the aqueous cleavage of the Ge-Ge bond of Ge(OH)-Ge at a corner of a ten-atom cage cut from germanium and capped with H, as on a (111) face (a cluster model of germanium) by HF (3 further explicit waters, etchant at 1 mol/L, associative path) was studied in PBE0-D3(BJ)/SMD//B3LYP-D4 (remark: this method missed its lab check), where its ΔG of the reactant complex vs. separated reactants (25 °C) equals 10.3 kJ mol⁻¹, its relative Gibbs energy of TS1 (Ge-F formation, 25 °C, separated reactants taken as zero) equals 103.2 kJ mol⁻¹, its ΔG for forming the first intermediate, an adduct, from the separate reactants at 25 °C equals 91.2 kJ mol⁻¹, its G_rel of intermediate 2 after bond scission and attachment of a new group to the center (25 °C, reference: separated reactants) equals 130.3 kJ mol⁻¹, its G_rel of the 3rd TS (H transfer, T = 25 °C, zero at separated reactants) equals 129.5 kJ mol⁻¹ and its Gibbs free energy of the product complex relative to the separated reactants at 25 °C equals 27.3 kJ mol⁻¹.
the cluster-model (Si10, H-capped, (100)-like) edge SiF2-Si bond under oxidation by H2O2 with HF in aqueous solution (3 further explicit waters, etchant at 1 mol/L, its parts already together, multistep oxidation) was studied in r2SCAN-D4/SMD//B3LYP-D4 (remark: this method missed its lab check), where its ΔG of the reactant complex vs. separated reactants (25 °C) equals 31.3 kJ mol⁻¹, its G(adduct intermediate) − G(separated reactants) at 25 °C equals 33.5 kJ mol⁻¹, its relative Gibbs energy of TS2 at 25 °C (forming Si-O, breaking Si-Si and O-O, transferring H, separated reactants = 0) equals 23.4 kJ mol⁻¹ and its Gibbs free energy of the product complex relative to the separated reactants at 25 °C equals -507.8 kJ mol⁻¹.
the cleavage of the Si–Si bond in the Si cluster model Si(SiH3)(OH)2-SiH3 by aqueous HF2⁻ (6 further explicit waters, etchant at 1 mol/L, associative path) was studied in ωB97M-V/C-PCM//B3LYP-D4 (remark: this method missed its lab check), where its ΔG of the reactant complex vs. separated reactants (25 °C) equals 11.2 kJ mol⁻¹, its relative Gibbs energy of TS1 (Si-F formation, 25 °C, separated reactants taken as zero) equals 42.5 kJ mol⁻¹, its ΔG for forming the first intermediate, an adduct, from the separate reactants at 25 °C equals 29.3 kJ mol⁻¹, its ΔG‡ of TS2 (Si–Si scission, 25 °C) measured from the separated reactants equals 55.4 kJ mol⁻¹, its G_rel of intermediate 2 after bond scission and attachment of a new group to the center (25 °C, reference: separated reactants) equals 36.6 kJ mol⁻¹ and its G_rel of the 3rd TS (H transfer, T = 25 °C, zero at separated reactants) equals 40.5 kJ mol⁻¹.
the H3O⁺-promoted hydrolysis of the Si–N bond of the Si3N4 model cluster Si(OH)3-NHSi(NH2)3 in water (3 further explicit waters, etchant at 1 mol/L, associative path) was studied in PBE0-D3(BJ)/SMD//B3LYP-D4 (remark: this method missed its lab check), where its ΔG of the reactant complex vs. separated reactants (25 °C) equals -28.7 kJ mol⁻¹, its relative Gibbs energy of TS1 (Si-O formation, 25 °C, separated reactants taken as zero) equals 29.3 kJ mol⁻¹, its ΔG for forming the first intermediate, an adduct, from the separate reactants at 25 °C equals 11.7 kJ mol⁻¹, its Gibbs energy ΔG of transition state 2 (transfer of hydrogen) relative to the infinitely separated reactants at 25 °C equals 16.2 kJ mol⁻¹, its Gibbs free energy change from the separated reactants to the second intermediate, an adduct, at 25 °C equals -5.8 kJ mol⁻¹ and its ΔG‡ for Si-N bond cleavage via TS3 measured from the separated reactants at 25 °C equals -0.5 kJ mol⁻¹.
the aqueous Si-Si bond oxidation reaction Si(OH)3-SiH(SiH3)2 + H2O2 (cluster model of silicon) (3 further explicit waters, etchant at 1 mol/L, multistep oxidation) was studied in LC-ωPBE-D3(BJ)/SMD//B3LYP-D4 (remark: this method missed its lab check), where its ΔG of the reactant complex vs. separated reactants (25 °C) equals 20.6 kJ mol⁻¹, its ΔG for forming the first intermediate, an adduct, from the separate reactants at 25 °C equals 78.3 kJ mol⁻¹, its Gibbs energy ΔG of transition state 2 (transfer of hydrogen) relative to the infinitely separated reactants at 25 °C equals 79.9 kJ mol⁻¹, its Gibbs free energy change from the separated reactants to the second intermediate, an adduct, at 25 °C equals 61.0 kJ mol⁻¹, its Gibbs energy of the third transition state relative to the separated reactants (Si-O forms, Si-Si breaks, O-O breaks and 2 H transfers, 25 °C) equals 125.3 kJ/mol and its Gibbs free energy of the product complex relative to the separated reactants at 25 °C equals -503.8 kJ mol⁻¹.
Within LC-ωPBE-D3(BJ)/SMD//B3LYP-D4, aqueous Si–N hydrolysis of the Si(NH2)3-NH2 cluster model of SiN_x with water as the attacking species (1 further explicit water, in pure water, associative path) (remark: this method missed its lab check) is found to have a ΔG of the reactant complex vs. separated reactants (25 °C) of 12.3 kJ mol⁻¹, a Gibbs free energy of the first transition state (Si-O bond formation and 2 H transfers) relative to the separated reactants at 25 °C of 87.2 kJ mol⁻¹, a G(adduct intermediate) − G(separated reactants) at 25 °C of 1.7 kJ mol⁻¹ and a Gibbs free energy of the product complex relative to the separated reactants at 25 °C of -38.5 kJ mol⁻¹.
Within ωB97M-V/SMD//B3LYP-D4, the wet-etch step in which HCl in water breaks the In-P bond of the InP cluster model In(OH)2(H2O)-PH2 (3 further explicit waters, etchant at 1 mol/L, its parts already together, a path on which the metal first binds the new group) (remark: this method missed its lab check; includes the metal's uptake of water; the metal may hold too few waters) is found to have a ΔG of the reactant complex vs. separated reactants (25 °C) of -57.0 kJ mol⁻¹ and a ΔG(TS1) vs. separated reactants (In-Cl forms, In-O breaks, 25 °C) of -44.6 kJ mol⁻¹.
Within ωB97M-V/SMD//B3LYP-D4, the aqueous cleavage of the Si-N bond of SiF3-NHSi(CH3)3 (a cluster model of SiCN) by F⁻ (3 further explicit waters, etchant at 1 mol/L, associative path) (remark: this method missed its lab check) is found to have a ΔG of the reactant complex vs. separated reactants (25 °C) of 25.0 kJ mol⁻¹, a relative Gibbs energy of TS1 (Si-F formation, 25 °C, separated reactants taken as zero) of 25.2 kJ mol⁻¹, a ΔG for forming the first intermediate, an adduct, from the separate reactants at 25 °C of -17.4 kJ mol⁻¹, a G_rel(TS2) at 25 °C (Si–O bond making, isolated reactants = 0) of 19.4 kJ mol⁻¹, a Gibbs free energy change from the separated reactants to the second intermediate, an adduct, at 25 °C of 18.7 kJ mol⁻¹ and a ΔG(separated reactants → TS3) at 25 °C with 2 H transfers in TS3 of 28.3 kJ mol⁻¹.